A surface Mo atom (bonded to O and 10 Mo, and to O of the adsorbate; 1.0 Å below the adsorbate-free surface's top heavy atom) beside intact adsorbed AlMe2(OiPr) on 0.5 ML O(3-fold hollow)/Mo(110)-(2×1) (θ = 0.89 nm⁻²) was studied in RPBE ΔSCF on r²SCAN+rVV10 geometries (remark: its lab check passed, but had no case like this; at best metastable, as a reacted form is lower), where its core-level Mo 3d5/2 binding energy (from the Fermi level, calibrated to one measured line) equals 228.17 eV and its core-level Mo 3d5/2 binding-energy shift (relative to the substrate's own line) equals 0.28 eV.